Task: estimate the HSE06 ΔSCF on r2SCAN+rVV10 geometries result for a surface Zn atom (bonded to 3 O, and to C of the adsorbate; 1.1 Å below the adsorbate-free surface's top heavy atom) beside intact adsorbed C2H4 on (0001) face of wurtzite-structure ZnO after hydroxylation, carrying 5.6 OH bridges per nm² (adsorbed at a surface density of 0.92 × 10¹⁴ per cm²) (remark: the slab has an unscreened polarization field; the slab's own field lowers the top's lines by roughly 0.2 eV against the substrate's; a bond of the surface opens).
Answer: ΔE_B(Zn 2p3/2) relative to the substrate line -0.42 eV